DFT results

## RuO2Cl2 → RuO2Cl + Cl (gas phase)
r²SCAN-D4//ωB97X-D3(BJ) results
remark: not checked against measurements
bond dissociation energy at 0 K: 2.54 eV

## CFClBr → CClBr + F (gas phase)
r²SCAN-D4//ωB97X-D3(BJ) results
remark: not checked against measurements
bond dissociation energy at 0 K: 4.40 eV

## the gas-phase dissociation FeF(CO) → Fe(CO) + F
ωB97M-V//ωB97X-D3(BJ) results
remark: not checked against measurements; a ground state's spin is unsure
bond dissociation energy at 0 K: 5.81 eV

## the gas-phase dissociation Sn(SiH3)4 → Sn(SiH3)3 + SiH3
r²SCAN-D4//ωB97X-D3(BJ) results
remark: not checked against measurements
bond dissociation energy at 0 K: 2.54 eV

## ClO2F → ClOF + O (gas phase)
ωB97M-V//ωB97X-D3(BJ) results
remark: not checked against measurements
bond dissociation energy at 0 K: 3.02 eV

## reaction Se(CF3)2(g) → Se(CF3)(g) + CF3(g)
ωB97M-V//ωB97X-D3(BJ) results
remark: not checked against measurements
bond dissociation energy at 0 K: 2.71 eV

## the gas-phase dissociation AlHF → AlH + F
PBE0-D3(BJ)//ωB97X-D3(BJ) results
remark: not checked against measurements
bond dissociation energy at 0 K: 5.26 eV

## the gas-phase dissociation CH3CHFCH3 → CH3CHFCH2 + H, parent molecule: 2-fluoropropane
B2GP-PLYP-D3(BJ)//ωB97X-D3(BJ) results
remark: not checked against measurements
bond dissociation energy at 0 K: 4.28 eV

## the gas-phase dissociation GeCl2(C2H4) → GeCl(C2H4) + Cl
B2GP-PLYP-D3(BJ)//ωB97X-D3(BJ) results
remark: not checked against measurements
bond dissociation energy at 0 K: 3.65 eV

## gas-phase dissociation IrCp(CO)(py) → IrCp(CO) + pyridine, py: pyridine
r²SCAN-D4//ωB97X-D3(BJ) results
remark: not checked against measurements; a ground state's spin is unsure
bond dissociation energy at 0 K: 1.85 eV

## reaction SnCl2(OH)(g) → SnCl2(g) + OH(g)
r²SCAN-D4//ωB97X-D3(BJ) results
remark: not checked against measurements
bond dissociation energy at 0 K: 1.94 eV

## gas-phase dissociation SnCl2(thf) → SnCl2 + THF, thf: tetrahydrofuran
B2GP-PLYP-D3(BJ)//ωB97X-D3(BJ) results
remark: not checked against measurements
bond dissociation energy at 0 K: 0.93 eV

## SnBrI2 → SnI2 + Br (gas phase)
PBE0-D3(BJ)//ωB97X-D3(BJ) results
remark: not checked against measurements
bond dissociation energy at 0 K: 1.70 eV

## the gas-phase dissociation MoMe(CO)3 → MoMe(CO)2 + CO
CCSD(T)//ωB97X-D3(BJ) results
remark: not checked against measurements
bond dissociation energy at 0 K: 1.58 eV

## reaction Mo(C2H4)(CO)5(g) → Mo(C2H4)(CO)4(g) + CO(g)
B2GP-PLYP-D3(BJ)//ωB97X-D3(BJ) results
remark: not checked against measurements
bond dissociation energy at 0 K: 1.53 eV

## the gas-phase dissociation TiF4(CO) → TiF4 + CO
PBE0-D3(BJ)//ωB97X-D3(BJ) results
remark: not checked against measurements
bond dissociation energy at 0 K: 0.13 eV